{"compound": "HoCo3B2", "space_group": "P6/mmm, #191", "method": "hybrid DFT (HSE06)", "computed E_g [eV]": 0.00}
{"compound": "Mg2Cd3Se2S3", "space_group": "Cm, #8", "method": "hybrid DFT (HSE06)", "computed E_g [eV]": 2.52}